Within r2SCAN+D3(BJ), Br_Te (site 1 of 2) in ε-GaTe (1 in 16) is found to have a cell parameter a of 4.073 Å, a lattice parameter c of 16.85 Å, a ⟨d⟩ from the doped site to its 3 NNs of 2.716 Å and a ΔV/V (per-atom volumes) of 0.079 %. Ga_Si in orthorhombic GeSiTa2 [#44] (1 in 8) was studied in PBE, where its cell parameter a equals 3.231 Å, its b-axis length equals 8.212 Å, its lattice parameter c equals 5.010 Å, its ⟨d⟩ from the doped site to its 12 NNs equals 2.885 Å and its ΔV/V (per-atom volumes) equals 0.150 %. Within r²SCAN, Sc3BIn [R-3m] is found to have a cell parameter a of 6.631 Å, a lattice parameter c of 8.111 Å, a density ρ of 4.201 g cm⁻³, an average distance from each atom to its closest neighbor of 2.537 Å and an average distance d_avg from In to the 12 nearest atoms of 3.314 Å. Within PBEsol, cubic Pd [#225] is found to have a cell parameter a of 3.873 Å, a density ρ of 12.16 g cm⁻³, an average distance from each atom to its closest neighbor of 2.739 Å and a shortest nearest-neighbor distance of 2.739 Å. Measurements on Pd (Fm-3m) find a = 3.89 Å (cubic) and a density of 12.02 g/cm³ (at STP).